Calculated properties

We ran HSE06 ΔSCF on r2SCAN+rVV10 geometries on a Si atom (in C3H7O2Si; bonded to O and 2 C, and to O of the surface) of the adsorbed product of the step O-SiMe2(NMe2)* + HCOOH → O-SiMe2(O2CH)* + HNMe2 (earlier: SiMe2(NMe2)2 binds at O-H and loses NMe2 as HNMe2) on (101) face of alpha-cristobalite SiO2 carrying 4.9 hydroxyls per square nanometre as single silanols (coverage = 0.61/nm2) (remark: its lab check passed, but had no case like this; the product may have lower forms) and found that its Si 2p3/2 binding energy (referenced to the vacuum level of the adsorbate-free surface, calibrated to one measured line) is 107.94 eV and its Si 2p3/2 BE shift from the substrate signal is -0.76 eV. When a surface Si atom (bonded to 3 Si, and to C of the adsorbate; 1.8 Å below the adsorbate-free surface's top heavy atom) beside intact adsorbed 1,3-dimethylimidazol-2-ylidene on Si(100)-(2×1) with two Cl atoms per dimer, one at each end (coverage = 0.85/nm2) is calculated with r2SCAN ΔSCF on r2SCAN+rVV10 geometries (remark: a bond of the surface opens), the Si 2p3/2 binding energy (referenced to the vacuum level of the adsorbate-free surface, calibrated to one measured line) is 105.60 eV, the Si 2p3/2 BE shift from the substrate signal is 0.67 eV, the Si 2p3/2 CLS in the initial-state approximation, relative to the substrate peak is 0.50 eV and the final-state component of the Si 2p3/2 CLS (referenced to the substrate line) is 0.17 eV.